r2SCAN meta-GGA predicts that HfAgIn (space group F-43m) has a magnetization M of 0.0 μB per atom. r2SCAN+rVV10 gives zinc-blende nickel monocarbide a magnetization M of 0.0 μB per atom. r2SCAN+U predicts that CaCuO2 (space group Cmcm) has a magnetization M of 0.0 μB per atom. r2SCAN meta-GGA predicts that Nb3MnC (space group P4/nmm) (remark: the magnetic order is undecided) has a magnetization M of 0.1 μB per atom.